Task: estimate the DFT (PBEsol) result for Nb transport along the coincidence interface of Ru(0001) with TiN(111), Ti-terminated (16:13 surface unit cells, twist angle 13.9°, in-plane strain in TiN of 0.3% and 0.3%) (remark: the same calculation in r2SCAN missed its lab check; an idealized interface).
Answer: Em of the Nb–vacancy complex on Ru sites, ∥ [21̄1̄0] 2.79 eV and Em of the Nb–vacancy complex on Ru sites, ∥ [011̄0] 2.79 eV